DFT results

Crystal  Space group  Functional  D(EF) [per eV per atom]
ZrAu2Zn8  Immm, #71  DFT-r2SCAN  0.26
BaLa3S4  P63/mmc  r2SCAN+rVV10  0.48
SrIn6Sn2  P4/mmm, #123  DFT-r2SCAN  0.41
Sc8Ni2Ru  C2/m, #12  DFT-r2SCAN  1.10
PdAuGa4  P4/mmm, #123  DFT-r2SCAN  0.35
Zr6As2O  C2/m, #12  DFT-r2SCAN  0.54
La4AsPS2  P2/m, #10  r2SCAN+rVV10  0.36
GdMnGe  Pnma, #62  DFT-r2SCAN  0.44
Sc2Ir5GaSi2  P4/mbm, #127  DFT-r2SCAN  0.28
V2Ni2Rh  C2/m, #12  DFT-r2SCAN  0.77
LaAg4Sn  F-43m, #216  DFT-r2SCAN  0.45
La6Ru2N  P2_1/c, #14  DFT-r2SCAN  0.76
NbMnB2  Pnma, #62  DFT-r2SCAN  0.35
Ag8ZnGa6  R-3, #148  DFT-r2SCAN  0.26
Ba2ScPt4Sn3  P-4m2, #115  DFT-r2SCAN  0.49
Ca2Ni3Al9  Cmcm, #63  DFT-r2SCAN  0.18
ZrTa2B6  P6/mmm  DFT-r2SCAN  0.24
Y2NiPd3Ga4  P-4m2, #115  DFT-r2SCAN  0.61
Ba2Au4Sn3Sb  P-4m2, #115  DFT-r2SCAN  0.45
Gd2CoAl4Ge2  I4/mmm, #139  DFT-r2SCAN  0.22
Fe2As3S  Pm, #6  DFT-r2SCAN  0.19
PbCuHgO4  Imma  r2SCAN+U  0.013
Rh2Zn4GeSi  P-6m2, #187  DFT-r2SCAN  0.17
Rh3InAl2  P4/mmm, #123  DFT-r2SCAN  0.28